Calculated properties

Formula; Case; Method; Remark; Surface-normal component of the infrared intensity per cell [km/mol]
α-cristobalite SiO2(101) with 4.9 single silanols per nm²; "band of the C-O stretch of CO bonded to Ru (the lower in wavenumber of 2 such; one mode per cell) at the reacting site after the step O-Ru(C5H5)(CO)2* + H2O → O-Ru(OH)(CO)2* + CpH (earlier: RuCpEt(CO)2 binds at O-H and loses Et as C2H6), 1.6 nm² cell"; PBEsol; "not checked against measurements; the product may have lower forms"; 95
Si(100)-(2×1):H with one H bonded to each Si of every dimer; "band of the bend of CH bonded to two C (the 6th highest in wavenumber of 7 such; one mode per cell) at the reacting site after the step Si-H* + CoCp2 → Si-C5H5* + CoH(C5H5), simulation cell of 1.2 nm²"; rev-vdW-DF2; "not checked against measurements; the product may have lower forms"; 41